{"compound": "Ni3 O8 Zr2", "space_group": "C2/c, #15", "method": "r2SCAN", "net magnetization [μB/atom]": 0.31}